Within r2SCAN meta-GGA, TiV5Mo2 in I4/mmm is found to have an interband imaginary permittivity ε″ at 0.5 eV of 77, an interband imaginary permittivity ε″ at 0.75 eV of 50, an interband imaginary permittivity ε″ at 1 eV of 39, an interband imaginary permittivity ε″ at 1.25 eV of 26, an interband imaginary permittivity ε″ at 1.5 eV of 23 and an interband imaginary permittivity ε″ at 2 eV of 22.

Within r2SCAN meta-GGA, the 99Ru Mössbauer spectrum of VRuRhIr in Pmmm is found to have a Ru isomer shift δ (vs. Ru metal) of -0.02 mm/s, a Ru quadrupole coupling constant of 0.09 mm/s, a principal component of the electric field gradient at the ruthenium site of 1.11 ×10²¹ V/m² and an EFG asymmetry parameter η at the Ru site of 0.89.

Within r2SCAN+rVV10, the rubidium zirconium titanium sulfide Rb$_{2}$ZrTiS$_{5}$ in No. 36 is found to have an electron effective mass along a of 1.3 m_e and an effective electron mass in the c direction of 13 m_e.

Sr5Fe4WO15 in C2/m was studied in r2SCAN+U, where its bulk elastic modulus equals 162 GPa.